compound  symmetry  case  functional  remark  result  lab value
BaSrCr2O6  Fm-3m  -  PET-OMat-S (machine-learned potential)  not the ground state  longitudinal speed of sound in a polycrystal 6.342 km/s; transverse speed of sound in a polycrystal 3.333 km/s; elastic Debye temperature 482.6 K  -
Ca4ZnO5  I4/m, #87  -  rigid-ion Morse (force field)  -  elastic constant C44 51.55 GPa; Poisson's ratio (Hill average) 0.264; longitudinal speed of sound in a polycrystal 7.403 km/s; transverse speed of sound in a polycrystal 4.193 km/s; elastic Debye temperature 593.7 K  -
Zr3VC4  Pm-3m, #221  +2% equibiaxial strain in (110), other strain components zero  DFT (PBE)  -  density of states within about 0.2 eV of the Fermi level 0.372 states/eV per atom  -
NiAs-type MgTe  P6_3/mmc, #194  biaxially strained by -1% in the (10-10) plane  BLYP  -  theoretical band gap 0.81 eV  unstrained MgTe (phase not stated): band gap 3.49 eV
MgPbAl4O8  F-43m  -  DFT-LDA  -  mean electron mass 1.95 m_e  -
PdAuBi8  C222, #21  biaxially strained by -1% in the (100) plane  PET-OMat-S (machine-learned potential)  -  volume 29.2 Å³/atom  -
ErNi4Ag  F-43m, #216  biaxially strained by -1.5% in the (001) plane  r2SCAN meta-GGA  doubtful: the run may have ended in a false, metastable or unconverged electronic or spin state  volume 13.5 Å³/atom  -
AgSbPCl  Amm2, #38  under 4.5 GPa pressure  PBE+D3(BJ)  -  volume 19.9 Å³/atom  -
GaAl2BAs4  Cm, #8  -  r2SCAN meta-GGA  -  shortest distance from As to its first shell of neighbours 2.147 Å; longest distance from As to its first shell of neighbours 2.498 Å  -
HfTi3Si3Ge  Pm, #6  -  PET-OMAD-S (machine-learned potential)  -  shear modulus (Hill average) 86.91 GPa; Young's modulus (Hill average) 216.3 GPa  -
Pb2CdWO6  Imm2, #44  -  SevenNet-0 (machine-learned potential)  without LO-TO splitting  top optical phonon 790 cm-1  -
ZrMoN2  P-3m1, #164  -  DFT (PBE)  -  lattice constant a 2.972 Å; lattice constant c 5.846 Å; density 7.989 g/cm³; mean distance to the nearest neighbour 2.230 Å; shortest distance from Zr to its first shell of neighbours 2.305 Å; longest distance from Zr to its first shell of neighbours 2.305 Å  -
ordered Ba0.5Ca0.5Sb2  Pm, #6  biaxially strained by +0.8% in the (001) plane  DFT (PBEsol)  doubtful  density of states within about 0.2 eV of the Fermi level 0.258 states/eV per atom  -
MoCrS6  Pm, #6  -  r2SCAN+rVV10  -  theoretical smallest direct gap 0.473 eV  -
ordered W0.5Mo0.5S2  Pm, #6  biaxially strained by +2.25% in the (001) plane  MACE-MPA-0+D3(BJ) (machine-learned potential)  -  energy relative to the unstrained cell 17.94 meV/atom; mean in-plane stress, positive in tension 6.830 GPa  -
Co2TaNbO8  C2/m  -  PBE+U  -  lattice constant a 9.434 Å; lattice constant b 8.611 Å; lattice constant c 7.688 Å; β of the conventional cell 113.5 °  -